Calculated properties

According to BEEF-vdW on rev-vdW-DF2 geometries, an ordered monolayer of the phosphonic acid C4H11O3P (R-PO(OH)2 → RPO3H* + H*, R = butyl, H* on a surface anion) on clean RuO₂(110) (2.55 molecules per square nanometre, with 1 in the computational cell) (remark: this kind of calculation missed its lab check; r2SCAN+rVV10's magnetism here may be an artefact; such changes were mostly too negative; without spin, though the layer may be magnetic) has a work function shift relative to the uncoated surface of -0.65 eV. At the LAK on r2SCAN geometries level, an O atom (bonded to 1 In and 3 Ga at 1.90 to 2.26 Å) in amorphous oxide of In and Ga in the atomic ratio 1:2 (sample 6, generated by quenching, no defect introduced) (remark: such values missed their lab check; a learned potential made the glass; the sign means little, as η is near 1) shows an electric quadrupole coupling constant C_Q of the O-17 nucleus of 1.53 MHz.